Simulation summary

| Formula | Case | Theory | Remark | Result |
|---|---|---|---|---|
| molybdenum (110) (clean starting surface, added fluorine coverage 4.8 nm⁻²) | recoil ejection of F from the surface, PKA: outermost F with 3 F–Mo bonds to the surface, direction: outward normal, cell: 0.84 nm², temperature: 0 K | PBEsol on r²SCAN geometries | the same calculation in r2SCAN missed its lab check on differences between elements' cohesive energies | E_removal (neutral F to infinite separation, unrelaxed) 5.59 eV |
| amorphous HfO2 slab, bare before O was replaced by 2 Cl at 7.5 per nm² | recoil ejection of HfCl4 from the surface, HfCl4 with its shared ligands kicked outward normal to the surface, its Hf bonded to 2 surface Cl atoms and its Cl atoms making 1 bonds to surface Hf, Hf 1.39 Å under the uppermost atom, 1.19 nm², 0 K | r²SCAN+rVV10 on r²SCAN geometries | not checked against measurements; a learned potential made the glass | neutral HfCl4 removal energy at frozen geometry 4.27 eV |
| Si(110), with one H on each top Si atom | recoil ejection of H from the surface, kick 25° from the outward normal at a random open azimuth to the H atom, which has 1 H-Si bond to the surface and is outermost, 1.25 nm² cell at 0 K | r²SCAN | this method missed its lab check on differences between elements' cohesive energies | E_removal (neutral H to infinite separation, unrelaxed) 3.49 eV |